Compound, Space group, Case, Functional, Remark, Surface energy [J/m2], lab value
(010)-oriented Al3InP2Sb2 surface, Cm, 4.2 Å film, DFT (r2SCAN), doubtful: it includes the strain energy of another functional's geometry, 0.6, -
NaTaO3, Cmcm, "(100) surface, 7.2 Å film", DFT (PBEsol), doubtful: it includes the strain energy of another functional's geometry, 0.3, -
beta-Si3N4, P63/m, "(0001) surface, 5.9 Å film", PW91, doubtful: it includes the strain energy of another functional's geometry, 2.6, Si3N4 (phase not stated): mean surface energy = 1.8 J/m² (clean powder)
(010)-oriented YSc2In2N5 surface, Immm, 4.7 Å film, PET-OMAD-S (machine-learned potential), -, 0.9, -
(0001)-oriented α-quartz SiO2 surface, -, 5.5 Å film, DFT-LDA, doubtful: it includes the strain energy of another functional's geometry, 2.5, "SiO2 (quartz, P3121): mean surface energy = 0.78 J/m² (powder)"
MgZnO2, P3m1, "(11-20) surface, 9.8 Å film", DFT (PBEsol), -, 1.2, -
(110)-oriented chalcopyrite ZnSnAs2 surface, I-42d, 4.1 Å film, DFT (PBE), doubtful: it includes the strain energy of another functional's geometry, 0.4, -
Ti, Fm-3m, "(110) surface, 10.0 Å film", DFT (PBEsol), -, 2.1, Ti (P63/mmc): mean surface energy = 1.7 J/m²
(100)-oriented SnSi4C3Ge2 surface, I-4m2, 6.9 Å film, DFT (PBEsol), -, 1.2, -
TiMoAl6, C2/m, "(010) surface, 7.6 Å film", PET-OMat-S (machine-learned potential), -, 1.7, -
(100)-oriented HfO2 surface, Pca21, 5.2 Å film, DFT (r2SCAN), doubtful: it includes the strain energy of another functional's geometry, 1.5, -
(0001)-oriented Ta2MoCo9 surface, R-3m, 18.4 Å film, DFT (PBEsol), -, 3.1, -
(001)-oriented rock-salt VC surface, -, 6.3 Å film, PET-MAD-S 1.6 (machine-learned potential), -, 1.3, VC (Fm-3m): mean surface energy = 1.35 J/m²
(11-20)-oriented Zn3SSe2 surface, P3m1, 4.0 Å film, DFT (PBE), -, 0.2, -
(0001)-oriented SnO2 surface, P3121, 12.5 Å film, DFT (PBEsol), -, 0.4, -
(100)-oriented ZrS2 surface, Pca21, 6.4 Å film, MACE-MPA-0+D3(BJ) (machine-learned potential), -, 1.3, -